{"formula": "In7AlP2Sb6", "sg": "Pm", "xc": "r2SCAN meta-GGA", "unit-cell edge length a [Å]": 8.971, "cell parameter along the b axis [Å]": 4.488, "unit-cell parameter c [Å]": 12.69}
{"formula": "MnFeAl4", "sg": "P4/mmm", "case": "Cu-on-Mn substitution (Cu_Mn), 1 out of 4", "xc": "PBEsol+DMFT", "largest long-lived d-shell local moment in the paramagnetic state [μB]": 1.052, "instantaneous d-shell moment (maximum over sites) [μB]": 2.047}
{"formula": "CaMn4Ge6", "sg": "I-42m", "xc": "r2SCAN meta-GGA", "average DOS within approximately ±0.4 eV of the Fermi level [states/eV per atom]": 0.515, "spin polarization ratio near the Fermi energy [%]": -31.58, "largest atomic spin magnetic moment [μB]": 2.344}
{"formula": "Y3Ru3Ga8", "sg": "C2/m", "xc": "r2SCAN+SOC", "average DOS within approximately ±0.4 eV of the Fermi level [states/eV per atom]": 0.490}
{"formula": "Mg3Ag2Ga9", "sg": "C2/m", "xc": "N12", "remark": "doubtful", "average DOS within approximately ±0.4 eV of the Fermi level [states/eV per atom]": 0.292}
{"formula": "CaMgIn", "sg": "P4/nmm", "xc": "GGA-PBEsol", "remark": "doubtful", "average DOS within approximately ±0.2 eV of the Fermi level [states/eV per atom]": 0.426}
{"formula": "1T-PtTe2", "case": "Sn-on-Te substitution (Sn_Te), 5.56% Sn doping", "xc": "r2SCAN meta-GGA", "average DOS within approximately ±0.4 eV of the Fermi level [states/eV per atom]": 0.325}
{"formula": "V5Al2C3", "sg": "R-3m", "case": "neutral C vacancy (Vac_C) (site 2 of 2), 40-atom host supercell, chemical potentials taken from the elemental phases", "xc": "optPBE-vdW", "remark": "doubtful: it includes the strain energy of another functional's geometry", "formation energy [eV]": 1.42}
{"formula": "Rb2NaMnH6", "sg": "P-3m1", "case": "(11-20) surface, 5.9 Å film", "xc": "rev-vdW-DF2", "remark": "doubtful: it includes the strain energy of another functional's geometry", "surface formation energy [J/m²]": 0.30}
{"formula": "Ag2ZnIn2S5(010)", "sg": "Cm", "case": "film thickness 7.9 Å", "xc": "optPBE-vdW", "ionization potential (IP) [eV]": 5.79}
{"formula": "NiCu3", "sg": "I4/mmm", "case": "Li substituting for Ni, 1 in 8", "xc": "r2SCAN meta-GGA", "average DOS within approximately ±0.4 eV of the Fermi level [states/eV per atom]": 0.497}
{"formula": "In4Al3P4As3", "sg": "P1", "case": "neutral As vacancy (V_As) (next to 3 Al and 1 In), cell size N_atoms = 28", "xc": "r2SCAN meta-GGA", "total spin moment ms of the cell [μB]": 0.999, "largest atomic spin magnetic moment [μB]": 0.089}
{"formula": "Nb4CrSi3(101)", "sg": "I4/mcm", "case": "film thickness 10.9 Å", "xc": "r2SCAN meta-GGA", "surface formation energy [J/m²]": 2.46}
{"formula": "Ni7GaAs2", "sg": "I4/mmm", "xc": "PET-OMat-S (machine-learned potential)", "remark": "without LO-TO splitting", "highest Γ-point phonon frequency [cm⁻¹]": 285}
{"formula": "Rh4NiSi2", "sg": "R-3m", "xc": "PET-OMat-S (machine-learned potential)", "lowest Γ-point phonon frequency excluding acoustic modes (imaginary reported as negative) [cm⁻¹]": 134.9}
{"formula": "Ta5Ru3(110)", "sg": "P4/mmm", "case": "film thickness 6.7 Å", "xc": "r2SCAN meta-GGA", "average DOS within approximately ±0.2 eV of the Fermi level [states/eV per atom]": 0.889}
{"formula": "Mg3Y", "sg": "Pm-3m", "case": "neutral Y vacancy (V_Y), Y-rich limit, 32-atom supercell", "xc": "HSE06 hybrid DFT", "remark": "doubtful: it includes the strain energy of another functional's geometry", "formation energy [eV]": 1.86}
{"formula": "CuPSe", "sg": "Pnma", "case": "(001) surface, 10.7 Å film", "xc": "r2SCAN-L", "remark": "doubtful: it includes the strain energy of another functional's geometry", "surface formation energy [J/m²]": 0.99}
{"formula": "Zr4AlN2", "sg": "Cmcm", "xc": "HSE06 hybrid DFT", "average DOS within approximately ±0.4 eV of the Fermi level [states/eV per atom]": 0.319}
{"formula": "WNi2", "sg": "P6/mmm", "xc": "MEAM (force field)", "volume per atom [Å3/atom]": 11.8}
{"formula": "Ti3Co2Pd2As4", "sg": "Pm", "case": "Au-on-Pd substitution (Au_Pd) (10-fold site), 1 out of 6", "xc": "r2SCAN+SOC", "average DOS within approximately ±0.4 eV of the Fermi level [states/eV per atom]": 0.605}
{"formula": "Ti3Nb3Ge4", "sg": "C2", "case": "Si substituting for Ge (site 1 of 3), 1 in 12", "xc": "rev-vdW-DF2", "average DOS within approximately ±0.4 eV of the Fermi level [states/eV per atom]": 0.468}
{"formula": "β-BeH2O2", "case": "Au-on-Be substitution (Au_Be), 1 out of 8", "xc": "GW (G0W0 from r2SCAN)", "theoretical energy gap between occupied and unoccupied states [eV]": 3.189}
{"formula": "D022 MoNi3", "case": "neutral Mo vacancy (V_Mo), cell size N_atoms = 36", "xc": "DFT-LDA", "average DOS within approximately ±0.4 eV of the Fermi level [states/eV per atom]": 0.812}
{"formula": "PH4I", "sg": "P4/nmm", "case": "isolated sheet, 1 monolayer", "xc": "TASK", "ionization potential (IP) [eV]": 6.45}
{"formula": "Sc4AsTe3(100)", "sg": "I4/mmm", "case": "film thickness 11.4 Å", "xc": "r2SCAN+SOC", "remark": "doubtful: it includes the strain energy of another functional's geometry", "surface formation energy [J/m²]": 0.39}
{"formula": "Ba9In4N", "sg": "P-1", "case": "neutral Ba vacancy (3-fold site), 28-atom cell, from the pure elements", "xc": "r2SCAN+SOC", "remark": "doubtful: it includes the strain energy of another functional's geometry", "formation energy [eV]": 1.62}
{"formula": "SnGeS2Se2", "sg": "P3m1", "xc": "GW (G0W0 from r2SCAN)", "theoretical maximum bandgap in the neighbourhood of the Fermi energy [eV]": 0.833, "theoretical energy gap between occupied and unoccupied states [eV]": 0.833}
{"formula": "RbBaBr3(100)", "sg": "Pmmn", "case": "film thickness 12.2 Å", "xc": "DFT-LDA", "remark": "doubtful: it includes the strain energy of another functional's geometry", "surface formation energy [J/m²]": 0.29}
{"formula": "Pd2NiAu", "sg": "P4/mmm", "xc": "MACE-MPA-0 (machine-learned potential)", "Voigt–Reuss–Hill shear modulus [GPa]": 48.85, "Young's modulus (Voigt–Reuss–Hill average) [GPa]": 132.7, "second-order elastic constant C11 [GPa]": 204.2, "second-order elastic constant C12 [GPa]": 107.0, "second-order elastic constant C13 [GPa]": 148.9, "second-order elastic constant C33 [GPa]": 201.3}
{"formula": "Zr6C5O", "sg": "C2/m", "case": "neutral C vacancy (site 2 of 3), 36-atom cell", "xc": "DFT-LDA", "average DOS within approximately ±0.4 eV of the Fermi level [states/eV per atom]": 0.238}
{"formula": "CoRh3Te4Br4", "sg": "R3m", "xc": "HSE06 hybrid DFT", "effective mass of electrons [m_0]": 0.51}